First-principles data

| Formula | Symmetry | Case | Functional | Calculated band-gap energy [eV] |
|---|---|---|---|---|
| GaAlN2 | #156 | -2.4% biaxial strain in the (11-20) plane, other dimensions held | GW (G0W0 from PBE) | 4.3 |
| L12 Pt3Sn | - | at 4 GPa | r2SCAN | 0.0 |